{"formula": "Pb2BiVO6", "sg": "Cmc21", "xc": "HSE06", "calculated smallest direct gap [eV]": 3.97}